First-principles data

Crystal, Symmetry, Method, Remark, DD-RSH-CAM ionization potential [eV], Electron affinity (EA) from the DD-RSH-CAM hybrid functional [eV]
(0001) rhombohedral bismuth(III) selenide surface, "R3̄m, No. 166", "DD-RSH-CAM, as a correction to r2SCAN+rVV10", -, 5.86, 5.06
(001) TlNdTe₄ surface, "P4/nbm, No. 125", "DD-RSH-CAM, as a correction to r2SCAN+rVV10", 4f levels left out, 3.80, 3.29